Compound  Symmetry  Case  Theory  Remark  Result  experiment
Ag2 Cu1 In1  Pmmm  -  PET-OMat-S (machine-learned potential)  doubtful  atomic volume 17 Å^3/atom  -
Ni1 Si4 Ti1 Zr2  Pm  -  PBEsol  -  unit-cell edge length a 5.107 Å; cell length b 3.870 Å; cell parameter along the c axis 6.281 Å; calculated density 5.498 g cm⁻³; average nearest-neighbor distance 2.490 Å; lattice angle β of the conventional cell 102.5 °  -
Ru2 V1 Zn1  P4/mmm  -1.5% uniaxial strain along [110], other dimensions held  HSE06  without LO-TO splitting  highest-frequency Γ mode without LO–TO splitting 305 1/cm  -
Nb2 Pd1  P4/nmm  at 2 GPa  r²SCAN+rVV10+SOC  -  DOS within ~0.2 eV of E$_{F}$ 0.766 states/eV per atom  -
Br6 Sb1 Tl1  C2/m  -  LDA  -  effective mass of electrons 0.66 m_0  -
Ag1 B1 S2  C2/c  -2% biaxial strain in the (001) plane  HSE06+D3  -  lowest zone-center optical phonon frequency (negative if imaginary) 49.10 1/cm  -
Mg1 Sr2 Zn1  Fm$\bar{3}$m  -  MACE-MPA-0 (machine-learned potential)  without LO-TO splitting  highest-frequency Γ mode without LO–TO splitting 160 1/cm  -
Ag1 Br6 Ca2 Li1  R3  +3% uniaxial strain along [1-100]  LDA  -  calculated smallest valence-to-conduction band gap at the same k-point 2.895 eV  -
Hg4 S3 Se3 Zn2  P3m1  -2.25% biaxial strain in the (0001) plane  r2SCAN  -  (0001) out-of-plane strain 1.785 %  -
Lu1 Rb1 Te2  R$\bar{3}$m  -  PBEsol  -  effective mass of electrons 0.42 m_0  -
molybdenum monocarbide (MoC)  Cmcm  -  r²SCAN+SOC  -  calculated band-gap energy 0.0 eV  MoC (phase not stated): band gap = 0 eV (a metal, no gap)
Ba1 Cd2 O4 Rb2  C2/m  -  PBEsol  -  θ$_{D}$ from elastic constants 241.9 K  -